Simulation summary

Formula, Space group, Case, Method, Remark, Result, experimental value
Cu₃FeIn₂Te₆, "P4̄m2, No. 115", -, r²SCAN+rVV10, -, ΔE_f -0.2 eV per atom, -
LiO3, Imm2, -, r²SCAN+rVV10, -, ΔE_f -0.7 eV per atom, -
Ag₂MnSe₃S, "P2₁, No. 4", -, r²SCAN+rVV10, -, magnetization M 0.0 μB per atom, -
CeCrCoB₆, "Imm2, No. 44", -, r2SCAN, -, ρ_calc 6.43 g cm⁻³; cohesive energy 6.01 eV per atom; density of states at the Fermi energy 0.467 per eV per atom, -
Si3B22C4, P1, (001) surface, r2SCAN, may be polar, E_surf 2.7 J/m², -
Sr2AlRu2VO10, C2, -, a test of r²SCAN's magnetic order (no splitting calculated), -, HSE06-calculated average altermagnetic (AM) splitting of opposite-spin bands 0.000 eV, -
Zr₂Co₂In, "P4/mbm, No. 127", (110) surface, r2SCAN, -, work function Φ 4.0 eV, -
Fe₂CoSb₃, "P6₃/mmc, No. 194", -, r2SCAN, -, ρ_calc 8.26 g cm⁻³; formation energy ΔE_cp relative to the most competing phases 140 meV/atom; cohesive energy 3.57 eV per atom; density of states at the Fermi energy 0.48 per eV per atom, -
Fe2MoO6, Pbcn, -, r²SCAN+U, -, shear modulus 58 GPa; elastic modulus (E) 159 GPa, -
iron(II) oxide (FeO), "Pm3̄m, No. 221", -, r²SCAN+U, -, ρ_calc 5.41 g cm⁻³; formation energy ΔE_cp relative to the most competing phases 355 meV/atom; density of states at the Fermi energy 0.10 per eV per atom, "FeO (wüstite, NaCl type, Fm-3m): density = 5.7 g/cm³ (iron-deficient Fe1-xO)"
MnScCr₂Te₆, "P3̄1m, No. 162", -, "r²SCAN with spin-orbit coupling, self-consistent", -, "magnetic anisotropy constant K (r²SCAN, self-consistent) -3.53 MJ/m³; magnetocrystalline anisotropy energy (MAE) per magnetic atom from self-consistent r²SCAN calculations -1.970 meV", -
Zn2MoO5, C2/m, -, r2SCAN, -, ρ_calc 4.61 g cm⁻³; formation energy ΔE_cp relative to the most competing phases 38 meV/atom; cohesive energy 4.71 eV per atom, -
MnCoAl₂, "I4/mmm, No. 139", (101) surface, r2SCAN, -, work function Φ 3.8 eV, -
Zr₆Nb₃C₂N₇, "R3̄m, No. 166", -, r2SCAN, -, compression modulus 275 GPa, -
ZnRh2SnO6, Cm, no spin, r²SCAN+rVV10, -, average volume per atom 11 Å³ per atom, -
ZnCr₂Te₄, "Fd3̄m, No. 227", -, HSE06, -, calculated E_g 0.3 eV, -
Zn₃Fe₂GeS₈, "Pc, No. 7", -, r2SCAN, -, shear modulus 24 GPa; elastic modulus (E) 60 GPa, -
Co₃Ag₃Sb₄, "Pm, No. 6", -, r²SCAN+rVV10, -, ΔE_f 0.0 eV per atom, -
aluminum phosphate (AlPO₄), "Pna2₁, No. 33", -, r²SCAN+rVV10, -, ρ_calc 2.05 g cm⁻³; formation energy ΔE_cp relative to the most competing phases 37 meV/atom; cohesive energy 5.97 eV per atom, "AlPO4 (berlinite, P3121): density = 2.57 g/cm³"
tetradymite Bi₂Te₂S, -, (0001) surface, r²SCAN+D4, -, E_surf 0.1 J/m², -
Mn₂Al₃, "I4/mmm, No. 139", "double counting: fixed, bands: r2scan, kelvin: 600", "r²SCAN+DMFT at 600 K with a fixed double counting, paramagnetic", -, "band gap of the paramagnetic state from DMFT 0.0 eV; max. long-lived local moment m_z (DMFT, PM phase) 2.30 μ_B; largest instantaneous local magnetic moment along one axis from DMFT 2.78 μ_B", "Mn2Al3 (phase not stated): band gap = 0 eV (metallic, no gap)"
Nb₇Ge₃, "P6₃/mmc, No. 194", -, r2SCAN, -, ρ_calc 8.18 g cm⁻³; formation energy ΔE_cp relative to the most competing phases 249 meV/atom; cohesive energy 5.88 eV per atom; density of states at the Fermi energy 0.95 per eV per atom, -
ReSi₁₈N₃₀H₁₁, "P1, No. 1", -, r2SCAN, -, shear modulus 83 GPa, -
FrRbKAs, F-43m, (100) surface, r2SCAN, -, work function Φ 1.7 eV, -